formula & space group & system & functional & remark & result \\
\hline
GaAs & F-43m, No. 216 & As-site Te at the Ga core of the vacancy-type Frank partial dislocation, Burgers vector 1/3⟨111⟩, line along ⟨110⟩, fault plane (111), lowest core structure found, one defect per 16.0 Å of line & HSE06 on r2SCAN geometries & the same calculation in r2SCAN missed its lab check in Si; includes the potential of a charged line, which depends on the cell & defect–dislocation binding energy for q = +1, positive for attraction 0.37 eV \\
Si & Fd-3m, No. 227 & interstitial Zn at the perfect screw dislocation, Burgers vector 1/2⟨110⟩, line along ⟨110⟩, core structure: glide set, reconstructed with a double period, one defect per 15.4 Å of line & dielectric-dependent r2SCAN hybrid on r2SCAN geometries & the same calculation in r2SCAN missed its lab check; the clean core has a lower form, which was corrected for & dislocation binding energy with the Fermi level at the middle of the band gap, positive if attractive, defect charge +1 in the bulk and 0 at the dislocation core 1.39 eV \\
InP & F-43m & Ge on In's site at the P core of the 90° Shockley partial, Burgers vector 1/6⟨112⟩, line along ⟨110⟩, glide plane (111), core structure: glide set, with the double-period reconstruction, one defect per 16.7 Å of line & HSE06 on r2SCAN geometries & the same calculation in r2SCAN missed its lab check in Si; includes the potential of a charged line, which depends on the cell & dislocation binding energy for a Fermi level 0.55 eV above the valence band maximum, positive if attractive 0.18 eV; dislocation binding energy for a Fermi level 1.35 eV above the valence band maximum, positive if attractive 0.70 eV \\
SiC & P63mc, No. 186 & P_Si at the Si core of the vacancy-type Frank partial dislocation, 4H polytype, Burgers vector 1/4[0001], line along ⟨11-20⟩, fault plane (0001), lowest core structure found, one defect per 12.3 Å of line & HSE06 on r2SCAN geometries & the same calculation in r2SCAN missed its lab check in Si & dislocation binding energy for a Fermi level 0.59 eV above the valence band maximum, positive if attractive 0.74 eV; dislocation binding energy for a Fermi level 2.27 eV above the valence band maximum, positive if attractive 1.50 eV \\